Calculated properties

At the rev-vdW-DF2 level, a neutral Pd vacancy (site 2 of 2) in PtPd4Se8 (space group R-3m) (52-atom cell, from the pure elements) (remark: doubtful: it includes the strain energy of another functional's geometry) shows a formation energy E_f of 2.18 eV.